[r²SCAN] Y2Ge2O7 (yttrium digermanate) (P4_32_12) (remark: signs depend on the cell's orientation): piezoelectric coefficient e14 = 0.08 C m⁻²
[r²SCAN] K2Zn3O4 (C2/c), at 300 K: κL = 2.7 W m⁻¹ K⁻¹, isotopically pure lattice thermal conductivity = 2.7 W m⁻¹ K⁻¹, lattice contribution to the thermal conductivity with 100 nm grains = 2.2 W m⁻¹ K⁻¹, lattice thermal diffusivity αL = 1.1 mm²/s, constant-volume heat capacity = 2.44 MJ/(m³ K), heat-capacity-weighted anharmonic phonon linewidth as a percentage of frequency = 2.7
[r²SCAN with spin–orbit coupling] Cd2TeSe (P3m1), electrons (remark: The undoped crystal's own electrons and holes change the coefficient by 10 μV/K or more up to 10¹⁸ per cm³ at 900 K, and the second set's often at heavier doping and lower temperature too. Those values hang on the gap, and on giving electrons and holes the same relaxation time. r2SCAN usually makes a gap too narrow. HSE06 gives these bands a gap of 0.78 eV): Seebeck coefficient α for a doping density of 1e+18/cm³ at 300 K = -200 μV/K, Seebeck coefficient α for a doping density of 1e+19/cm³ at 300 K = -68 μV/K
[r²SCAN] Sc4BCl6 (Pbam): vibrational free energy at 50 K = 42 meV/atom, vibrational free energy at 100 K = 40 meV/atom, vibrational free energy at 200 K = 26 meV/atom, vibrational free energy at 298 K = 2 meV/atom, vibrational free energy at 600 K = -111 meV/atom, vibrational free energy at 1000 K = -320 meV/atom
[r²SCAN] Hf(SO4)2 (hafnium disulfate) (Pnma), at 300 K: ω at 50% κph accumulation (100 nm grains) = 66 cm^-1, ω at 90% κph accumulation (100 nm grains) = 285 cm^-1
[r²SCAN] langasite-type Ba3Ga2Ge4O14, at 300 K: median free path ℓ of the phonons that carry heat = 68 nm, median vg (heat carriers) = 2.8 km/s, median phonon lifetime (heat-carrying modes) = 16 ps
[r²SCAN+rVV10] α-mercury(I) molybdate: hull distance = 0.0 meV/atom, E_coh = 4.10 eV per atom, crystallographic density Dx = 8.35 g cm⁻³, heat of formation with spin-orbit effects included = -1.396 eV per atom
[r²SCAN+U and HSE06] FeV2Se4 (Cm): high-frequency dielectric constant = 12.4, ionic dielectric constant = 6.78, refr. index = 3.53, birefringence magnitude = 0.463, sub-bandgap reflectance = 0.312, electronic polarisability = 26.5 Å³ per formula unit